DFT results

compound	system	method	remark	result
Cl-terminated monoclinic HfO2(-111) (2.3 terminal and 6.9 bridging Cl nm⁻²)	bis(ethylbenzene)molybdenum adsorbed, 1.31 nm² cell	transition-state theory on r2SCAN+rVV10	not checked against measurements; an electron probably moves on adsorption; includes the strain of a crowded layer	Arrhenius activation energy of molecular desorption (250 °C) 0.82 eV; log10 of the prefactor of molecular desorption in s⁻¹ (250 °C) 18.0; log10 of the rate constant of molecular desorption in s⁻¹ (150 °C) 8.3; log10 of the rate constant of molecular desorption in s⁻¹ (250 °C) 10.2; log10 of the rate constant of molecular desorption in s⁻¹ (350 °C) 11.4; log10 of the rate constant of molecular desorption in s⁻¹ (450 °C) 12.3
clean TiN(100) surface	Mo(CO)6 adsorbed on a full inhibitor layer of trimethoxy(propyl)silane (bound by Si(nPr)(OMe)3 → SiC5H13O2* + CH3O*; 1.7 per nm²), less one molecule per cell,, 1.78 nm² cell	transition-state theory on rev-vdW-DF2//r2SCAN+rVV10	not checked against measurements; the adsorbed precursor has a lower state, perhaps behind a barrier; with estimated vibrations	Arrhenius activation energy of molecular desorption (250 °C) 0.82 eV; log10 of the rate constant of molecular desorption in s⁻¹ (150 °C) 9.1; log10 of the rate constant of molecular desorption in s⁻¹ (250 °C) 11.0; log10 of the rate constant of molecular desorption in s⁻¹ (350 °C) 12.3
SiO2 (amorphous, 4.1 surface F per nm²)	methoxo(methyl)bis(methylcyclopentadienyl)hafnium adsorbed, 1.45 nm² cell	rev-vdW-DF2//r2SCAN+rVV10	not checked against measurements; one patch of a glass that a learned potential made; the adsorbed molecule has a nearly broken bond; the slab has a lower form	molecular adsorption energy (negative if bound) -0.71 eV